Crystal & Symmetry & Theory & Result \\
\hline
tetragonal Cl1 La1 O4 Sb2 & P4/mmm, tetragonal & r2SCAN & calculated bandgap 1.02 eV \\
tetragonal N1 Na1 Y1 & P4/nmm, tetragonal & PBEsol & enthalpy of formation -1.16 eV per atom \\
rhombohedral Cd2 Li2 Zn1 & R-3m, rhombohedral & r2SCAN & density ρ 5.90 g/cc; energy relative to the most stable decomposition products 25 meV per atom; atomisation energy per atom 1.56 eV per atom; density of states at the Fermi level 0.27 per eV per atom \\
rhombohedral Li1 Pb2 Sb1 Te4 & R-3m, rhombohedral & r²SCAN+rVV10 & calculated Eg^dir 0.33 eV \\
rhombohedral Rb1 Te2 Y3 Zn4 & R3m, rhombohedral & r²SCAN, from the Fermi surface & ⟨ωp⟩ 2.18 eV \\
Sc3SnB & Pm-3m & a learned potential, quasi-harmonic to first order, on a structure that the potential relaxed and DFT didn't & αc (300 K, MLIP) 9.3 ×10⁻⁶ K⁻¹ \\
orthorhombic La3 Sb2 Te1 & Immm, orthorhombic & linear response in PBEsol & electron-phonon interaction constant λ 0.19 \\
monoclinic Al2 O5 Pb2 & C2/c, monoclinic & HSE06 & calculated Eg^dir 4.19 eV \\